Calculated properties

Compound & Symmetry & System & Theory & Remark & Result \\
\hline
HfZrO4 & Pc & C on O's site next to Ga on Hf's site, polar orthorhombic phase, Hf and Zr in alternate (001) planes, charge +1, on the O site with 2 Hf at 2.12 to 2.24 Å and 2 Zr at 2.15 to 2.26 Å & r2SCAN meta-GGA & such values missed their lab check & initial-state O 1s binding-energy shift from the perfect crystal (one atom 2.0 Å from the defect's centre) 1.32 eV; initial-state O 1s binding-energy shift from the perfect crystal (one atom 2.1 Å from the defect's centre) 1.32 eV; initial-state O 1s binding-energy shift from the perfect crystal (one atom 2.3 Å from the defect's centre) 0.23 eV; initial-state O 1s binding-energy shift from the perfect crystal (one atom 2.7 Å from the defect's centre, the lower in value of 2 sorts there) 0.05 eV; initial-state O 1s binding-energy shift from the perfect crystal (one atom 2.7 Å from the defect's centre, the higher in value of 2 sorts there) 0.21 eV; initial-state O 1s binding-energy shift from the perfect crystal (one atom 2.8 Å from the defect's centre) 0.35 eV \\
gaseous In(C5Me5)Me & - & name: methyl(pentamethylcyclopentadienyl)indium & binary-encounter-Bethe (BEB) theory on G0W0 levels//ωB97X-D3(BJ) & not checked against measurements & electron energy at the peak of the ionization cross section 70 eV \\